DFT results

CrZrCN (space group R3m), (11-20) surface, 4.7 Å film / DFT (LDA) (remark: not the ground state) / work function: 3.86 eV
(100) B2La2N3Ni2Y surface (space group I4/mmm), d_slab = 5.5 Å / vdW-DF2 / work function: 3.40 eV
(110) AgIn5 surface (space group P4/mmm), d_slab = 4.6 Å / DFT-PBEsol / work function: 4.18 eV
(100) InPu2Rh2 surface (space group P4/mbm), d_slab = 11.1 Å / DFT-PBEsol / work function: 3.22 eV